Simulation summary

## one Au atom on free-standing monolayer h-BN with a single B vacancy, where it lands
r2SCAN+rVV10 results
remark: this method missed its lab check
out-of-plane distance from the centre plane of the sheet: 1.42 angstrom

## gas-phase dissociative ionization e⁻ + AsH2(OtBu) → AsH(OtBu)⁺ + H + 2 e⁻
B2GP-PLYP-D3(BJ)//ωB97X-D3(BJ) results
remark: not checked against measurements
0 K thermochemical limit for the reaction: 10.26 eV

## clean (110) surface of tungsten, bis(ethylbenzene)molybdenum adsorbed on a full inhibitor layer of pyridine (bound by pyridine → C5H4N* + ½ H2; 4.7 per nm²), less one molecule per cell,, slab cell with a surface area of 1.48 nm²
transition-state theory on rev-vdW-DF2//r2SCAN+rVV10 results
remark: not checked against measurements; a structure isn't fully relaxed; with estimated vibrations
kB T² d ln k_des/dT for molecular desorption at 250 °C: 1.04 eV
log10(k_des/s⁻¹) for molecular desorption at 150 °C: 6.0
log10(k_des/s⁻¹) for molecular desorption at 250 °C: 8.4
log10(k_des/s⁻¹) for molecular desorption at 350 °C: 10.0

## Mg–Te pair (neutral atoms, isolated), zero of energy at infinitely separated atoms, lowest electronic state obtained
scalar-relativistic r2SCAN results
remark: not checked against measurements; the basis may hold a barely bound electron too tightly
two-body interaction energy at 0.4 Å separation: 2232.8 eV